Calculated properties

trigonal La6Co2Pd (space group P-31m, No. 162) by r2SCAN+rVV10 -> reflectivity at 450 nm 57 %, reflectivity at 550 nm 51 %, reflectivity at 633 nm 52 %, reflectivity at 650 nm 53 %
monoclinic ordered RhSn0.75Ge0.25 (space group Pm, No. 6) by r2SCAN -> reflectivity at 450 nm 47 %, reflectivity at 550 nm 54 %, reflectivity at 633 nm 56 %, reflectivity at 650 nm 57 %
HfZr2RhAu2Al3 (space group Amm2) by r2SCAN -> reflectivity at 450 nm 51 %, reflectivity at 550 nm 47 %, reflectivity at 633 nm 52 %, reflectivity at 650 nm 52 %
orthorhombic Y2NiIn3 (space group Pmm2, No. 25) by r2SCAN -> reflectivity at 450 nm 45 %, reflectivity at 550 nm 50 %, reflectivity at 633 nm 54 %, reflectivity at 650 nm 55 %
monoclinic BaAuSe3 (space group P21/m, No. 11) by r2SCAN+rVV10 -> reflectivity at 450 nm 25 %, reflectivity at 550 nm 25 %, reflectivity at 633 nm 35 %, reflectivity at 650 nm 37 %
orthorhombic Hf2TiNi4Si4 (space group Immm, No. 71) by r2SCAN -> reflectivity at 450 nm 44 %, reflectivity at 550 nm 50 %, reflectivity at 633 nm 51 %, reflectivity at 650 nm 51 %
tetragonal IrPdAs (space group P4/nmm, No. 129) by r2SCAN -> reflectivity at 450 nm 48 %, reflectivity at 550 nm 57 %, reflectivity at 633 nm 60 %, reflectivity at 650 nm 60 %
tetragonal La2Pt2Ag (space group P4/mbm, No. 127) by r2SCAN -> reflectivity at 450 nm 44 %, reflectivity at 550 nm 40 %, reflectivity at 633 nm 47 %, reflectivity at 650 nm 50 %
SrIr2Sn2 (space group P4/nmm) by r2SCAN -> reflectivity at 450 nm 47 %, reflectivity at 550 nm 54 %, reflectivity at 633 nm 57 %, reflectivity at 650 nm 59 %
cubic CsTe2O6 (space group Fd-3m, No. 227) by r2SCAN -> reflectivity at 450 nm 4 %, reflectivity at 550 nm 1 %, reflectivity at 633 nm 31 %, reflectivity at 650 nm 37 %
BaCu2Si2 (space group I4/mmm) by r2SCAN -> reflectivity at 450 nm 39 %, reflectivity at 550 nm 39 %, reflectivity at 633 nm 42 %, reflectivity at 650 nm 42 %
monoclinic La8CuGa2 (space group C2/m, No. 12) by r2SCAN -> reflectivity at 450 nm 65 %, reflectivity at 550 nm 66 %, reflectivity at 633 nm 65 %, reflectivity at 650 nm 65 %